{"formula": "Ga1 O6 Sc1 W1", "sg": "P-31c", "xc": "PET-OMat-S+D3(BJ) (machine-learned potential)", "lowest ω_opt(Γ) (< 0 if imaginary) [cm^-1]": 90.16}
{"formula": "C3 N2 Sc6", "sg": "R-3m", "xc": "MACE-MPA-0 (machine-learned potential)", "lowest ω_opt(Γ) (< 0 if imaginary) [cm^-1]": 83.67}
{"formula": "Al2 Fe1 Mg2 S6", "sg": "C2/m", "xc": "PET-OMat-S (machine-learned potential)", "lowest ω_opt(Γ) (< 0 if imaginary) [cm^-1]": 62.07}
{"formula": "Ba1 Ni1 P4 Pd1", "sg": "I-4m2", "xc": "DFT-PBEsol", "lowest ω_opt(Γ) (< 0 if imaginary) [cm^-1]": 83.00}
{"formula": "C5H10N2O6", "sg": "P21", "xc": "r2SCAN+D3(BJ)", "lowest ω_opt(Γ) (< 0 if imaginary) [cm^-1]": 60.51}
{"formula": "Ca1 Cu2 Ge1 S2 Se2", "sg": "C2", "xc": "MACE-MPA-0 (machine-learned potential)", "lowest ω_opt(Γ) (< 0 if imaginary) [cm^-1]": 51.82}
{"formula": "MgTiIrGa", "sg": "F-43m", "xc": "PET-OMAD-S (machine-learned potential)", "lowest ω_opt(Γ) (< 0 if imaginary) [cm^-1]": 147.1}
{"formula": "NbPt2Co", "sg": "P4/mmm", "xc": "SevenNet-0 (machine-learned potential)", "lowest ω_opt(Γ) (< 0 if imaginary) [cm^-1]": 57.78}
{"formula": "Ni3 Ru1 Si5 V3", "sg": "R3m", "xc": "MACE-MPA-0 (machine-learned potential)", "lowest ω_opt(Γ) (< 0 if imaginary) [cm^-1]": 47.26}
{"formula": "Mo5 Ta2", "sg": "I4/mmm", "xc": "DFT-PBEsol", "lowest ω_opt(Γ) (< 0 if imaginary) [cm^-1]": 75.91}
{"formula": "LuSc5SiSe3S2", "sg": "Cm", "xc": "PET-OMat-S (machine-learned potential)", "lowest ω_opt(Γ) (< 0 if imaginary) [cm^-1]": 91.58}
{"formula": "ScPd6Si2", "sg": "P-62m", "xc": "DFT-PBEsol", "lowest ω_opt(Γ) (< 0 if imaginary) [cm^-1]": 34.46}
{"formula": "half-Heusler MgCuSb", "sg": "F-43m", "case": "+3% biaxial strain in the (001) plane, other dimensions held", "xc": "PET-OMat-S (machine-learned potential)", "lowest ω_opt(Γ) (< 0 if imaginary) [cm^-1]": 130.8}
{"formula": "Co3 Fe2 Pt1", "sg": "P3m1", "xc": "MACE-MPA-0 (machine-learned potential)", "lowest ω_opt(Γ) (< 0 if imaginary) [cm^-1]": 50.57}
{"formula": "As1 Hf1 Sc1", "sg": "P4/nmm", "xc": "DFT-PBEsol", "lowest ω_opt(Γ) (< 0 if imaginary) [cm^-1]": 115.3}
{"formula": "Al5 Ba1 Pd2", "sg": "Immm", "xc": "PET-OMat-S (machine-learned potential)", "lowest ω_opt(Γ) (< 0 if imaginary) [cm^-1]": 70.88}
{"formula": "Cs1 I6 Ta1", "sg": "C2/m", "xc": "DFT-PBEsol", "lowest ω_opt(Γ) (< 0 if imaginary) [cm^-1]": 23.87}
{"formula": "Pb1 Ti7", "sg": "I4/mmm", "xc": "PET-MAD-S 1.6 (machine-learned potential)", "lowest ω_opt(Γ) (< 0 if imaginary) [cm^-1]": 94.01}
{"formula": "Al1 Nb2 Pt4 Ti1", "sg": "R-3m", "xc": "PET-OMat-S (machine-learned potential)", "lowest ω_opt(Γ) (< 0 if imaginary) [cm^-1]": 53.08}
{"formula": "Pd5 Pt1", "sg": "P-62m", "xc": "DFT-PBEsol", "lowest ω_opt(Γ) (< 0 if imaginary) [cm^-1]": 67.44}
{"formula": "ZrAu7", "sg": "Fm-3m", "xc": "PET-OMat-S (machine-learned potential)", "lowest ω_opt(Γ) (< 0 if imaginary) [cm^-1]": 48.07}
{"formula": "Fe2Co3MnNi2", "sg": "Cmmm", "xc": "DFT (LDA)", "remark": "not the ground state; doubtful", "lowest ω_opt(Γ) (< 0 if imaginary) [cm^-1]": 166.3}
{"formula": "ordered Hf0.5Ti0.5CoGe2", "sg": "P4mm", "xc": "MACE-MPA-0 (machine-learned potential)", "lowest ω_opt(Γ) (< 0 if imaginary) [cm^-1]": 69.07}
{"formula": "Ag1 Ca2 Cl6 Li1", "sg": "R3", "xc": "PET-MAD-S 1.6 (machine-learned potential)", "lowest ω_opt(Γ) (< 0 if imaginary) [cm^-1]": 56.11}